Ag$_{3}$VTe$_{4}$ (silver vanadium telluride) (P$\bar{4}$3m) was studied in PBEsol, where its lowest zone-center optical phonon frequency (negative if imaginary) equals 35.67 1/cm and its birefringence (n$_{e}$ − n$_{o}$) equals 0.000.

Ge3Si3C2 (Pmm2) (at 3 GPa) was studied in SevenNet-0 (machine-learned potential) (remark: doubtful: it relaxed to a cell whose proportions differ from the given one's by over 8%), where its V/N equals 15.4 A^3/atom.